{"compound": "Si–O bond cleavage in SiF3-OSiF3 (a cluster model of SiO2) by F⁻ in aqueous solution", "system": "3 further explicit waters, etchant at 1 mol/L, associative path", "method": "r²SCAN-D4/SMD//B3LYP-D4", "remark": "this method missed its lab check", "Gibbs free energy of the first intermediate (adduct) relative to the separated reactants at 25 °C [kJ mol⁻¹]": -50.4, "G_rel(TS2) at 25 °C (Si–O bond making, isolated reactants = 0) [kJ mol⁻¹]": -38.7, "free energy of intermediate 2 (an adduct) with respect to the isolated reactants at 25 °C [kJ mol⁻¹]": -64.2, "relative Gibbs energy of transition state 3 (Si-O cleavage and 3 H transfers, separated reactants = 0, 25 °C) [kJ mol⁻¹]": -30.1, "ΔG_PC relative to isolated reactants (T = 25 °C) [kJ mol⁻¹]": -53.2}